Calculated properties

When rhombohedral Ir-Pt compound Ir₃Pt in R-3m is calculated with PBEsol, the DOS within ~0.2 eV of EF is 1.081 states/eV per atom and the average band velocity magnitude at EF is 5.281 10⁵ m/s.
When tetragonal strontium iridium tin antimonide SrIr₂SnSb(100) in P4/nmm (8.8 Å thin film) is calculated with vdW-DF-cx, the DOS within ~0.2 eV of EF is 0.552 states/eV per atom.
When hexagonal Mo-Pt compound MoPt₅(10-10) in P-62m (16.6 Å thin film) is calculated with BEEF-vdW, the DOS within ~0.2 eV of EF is 1.152 states/eV per atom.
When Ta2CrSe6 in C2/m is calculated with LDA, the DOS within ~0.2 eV of EF is 0.377 states/eV per atom, the spin polarisation near the Fermi level is -38.11 % and the maximum local spin moment is 2.703 μB.
When tetragonal In-Al compound InAl₈(100) in I4/mmm (8.8 Å thin film) is calculated with PBEsol, the DOS within ~0.2 eV of EF is 0.400 states/eV per atom.
When orthorhombic niobium copper silicide Nb₂CuSi₂(100) in Immm (7.3 Å thin film) is calculated with PBEsol, the DOS within ~0.2 eV of EF is 0.755 states/eV per atom.
When tetragonal Ru-Co-Ni-Al compound Ru₂CoNi₂Al₅(110) in P4mm (8.3 Å thin film) is calculated with HSE06, the DOS within ~0.2 eV of EF is 0.282 states/eV per atom.
When tetragonal Au-Ag-Al compound Au₂AgAl in P4/mmm is calculated with r2SCAN, the DOS within ~0.2 eV of EF is 0.251 states/eV per atom.